formula  symmetry  system  functional  valence band maximum below the vacuum level [eV]
orthorhombic CdZn4S3Te2 (0 1 0) surface  Imm2, #44  8.1 Å thick film  HISS+SOC  5.5
monoclinic CaYAgS3 (0 1 0) surface  P21/m, #11  7.8 Å thick film  HSEsol  5.8
SrTiN2  -  (100) film, about 10 Å thick  r²SCAN  3.5
orthorhombic HgGeSe (1 0 0) surface  Pmn21, #31  7.8 Å thick film  PBEsol  4.7